Task: estimate the MACE-MPA-0 (machine-learned potential) result for MnFe2 (P-3m1).
Answer: lowest optical phonon at the zone centre (negative if imaginary) 127.6 cm⁻¹

Task: estimate the PET-OMAD-S (machine-learned potential) result for SnGeSSe (R3m, #160).
Answer: lowest optical phonon at the zone centre (negative if imaginary) 67.76 cm⁻¹

Q: What does PBEsol give for Nb4CN (P21/m, #11)?
A: The lowest optical phonon at the zone centre (negative if imaginary) is 115.8 cm⁻¹.

Q: What does PET-MAD-S 1.6 (machine-learned potential) give for Zr2Ti2NbN5 (C2/m)?
A: The lowest optical phonon at the zone centre (negative if imaginary) is 39.50 cm⁻¹.

Task: estimate the PET-OMat-S (machine-learned potential) result for TaSi3C4 (P3m1, #156).
Answer: lowest optical phonon at the zone centre (negative if imaginary) 88.76 cm⁻¹

Task: estimate the PBE result for CrMoN2 (P63/mmc, #194) (remark: doubtful).
Answer: lowest optical phonon at the zone centre (negative if imaginary) 109.4 cm⁻¹

Task: estimate the SevenNet-l3i5 (machine-learned potential) result for Sr2HfRuO6 (I4/m).
Answer: lowest optical phonon at the zone centre (negative if imaginary) -46.10 cm⁻¹

Q: What does PET-OMat-S (machine-learned potential) give for ordered InP0.5Sb0.5 (P3m1, #156)?
A: The lowest optical phonon at the zone centre (negative if imaginary) is 32.03 cm⁻¹.